{"formula": "the reaction CH2OH* → CHOH* + H* on Si-terminated tetragonal WSi2(112)", "xc": "harmonic transition-state theory on RPBE//rev-vdW-DF2", "remark": "the surface itself rearranges", "log10 of the reverse rate constant in s⁻¹ at 300 °C, per site at unit coverages": 1.5}
{"formula": "*CH3CHCH → *CH2CHCH + *H on theta-CuAl2(001) (Al-terminated)", "xc": "r²SCAN+rVV10//rev-vdW-DF2", "remark": "the same calculation in rev-vdW-DF2 missed its lab check", "energy barrier for the surface reaction from the adsorbed initial state [eV]": 1.28}
{"formula": "Zn0.67Mg0.33O (wurtzite), Ga content 12.5% of cation sites, compensating cation vacancies 6.25% of cation sites", "case": "cell and ions relaxed to zero stress, single Zn23Mg16Ga6O48 SQS cell", "xc": "LDA", "remark": "not checked against measurements", "piezoelectrically stiffened longitudinal sound velocity along the c axis [km s⁻¹]": 6.12}
{"formula": "amorphous oxide with a metal composition of In:Ga:Zn = 1:2:1", "case": "Zn atom (bonded to 4 O; 3.67 Å from the defect) at interstitial H (charge -1; as H on metal; nearest metals Zn at 1.6 Å, In at 2.2 Å, Ga at 2.2 Å, Ga at 3.3 Å and Zn at 3.6 Å)", "xc": "HSE06 on r²SCAN geometries", "remark": "such values missed their lab check; a learned potential made the glass; usually not the lowest form at this charge; includes a lasting rearrangement of the glass", "⁶⁷Zn quadrupole coupling C_Q (eQV_zz/h) [MHz]": 27.7}